DFT results

Within MACE-MPA-0 (machine-learned potential), IrRuSi4 (R-3m) (remark: doubtful: it relaxed to a cell whose proportions differ from the given one's by over 8%) is found to have an elastic stiffness constant C11 of 214.6 GPa, an elastic stiffness constant C12 of 167.5 GPa, an elastic stiffness constant C13 of 154.5 GPa, an elastic stiffness constant C33 of 214.4 GPa and an elastic stiffness constant C44 of 7.07 GPa.
Within PET-OMAD-S (machine-learned potential), YAlPAs (R3m) (remark: doubtful: the cell is unstable against strain in DFT) is found to have an elastic stiffness constant C11 of 82.30 GPa, an elastic stiffness constant C12 of 42.01 GPa, an elastic stiffness constant C13 of 42.18 GPa, an elastic stiffness constant C33 of 121.4 GPa and an elastic stiffness constant C44 of 0.00 GPa.
HfSi3C4 (R3m) was studied in PBEsol (remark: doubtful: the cell is unstable against strain in DFT), where its elastic stiffness constant C11 equals 338.8 GPa, its elastic stiffness constant C12 equals 145.4 GPa, its elastic stiffness constant C13 equals 81.33 GPa, its elastic stiffness constant C33 equals 462.1 GPa and its elastic stiffness constant C44 equals -252.5 GPa.
Within PET-OMAD-S (machine-learned potential), TaGe (F-43m) is found to have an elastic stiffness constant C11 of 113.5 GPa, an elastic stiffness constant C12 of 93.81 GPa and an elastic stiffness constant C44 of -1.27 GPa.